With PBEsol, we obtain for Zr$_2$BC (Amm2) a lowest zone-center optical phonon frequency (negative if imaginary) of 200.0 cm^-1.